Simulation summary

At the GGA-PBEsol level, the band of the Ge-N stretch of NH2 bonded to Ge (mixed with the wag of NH2 bonded to Ge; the higher in wavenumber of 2 such; one mode per cell) at the reacting site after the step NH3(g) → NH2* + H* (at the two atoms of one dimer (bare Ge and bare Ge)) on otherwise hydrogen-saturated 2×1 silicon (001) surface (2.4 nm² surface cell) (remark: not checked against measurements; the product may have lower forms; rough, from few k-points) shows a sum of the two in-plane components of the infrared intensity per cell of 61 km/mol.

According to GGA-PBEsol, the band of the O-H stretch of hydrogen-bonded OH bonded to Si (the lower in wavenumber of 2 such; one mode per cell) at the reacting site after the step Hf-O-H* + SiCl4 → Hf-O-SiCl3* + HCl (earlier: HfCl4 binds at O-H and loses Cl as HCl, then H2O replaces the grafted group's Cl with OH, releasing HCl (three times)) on α-cristobalite SiO2(101) with a single-silanol density of 4.9 nm⁻² (1.6 nm² surface cell) (remark: not checked against measurements; a dipole slope is far from the other methods'; the product may have lower forms) has an IIR per cell (E ⊥ surface) of 94 km/mol.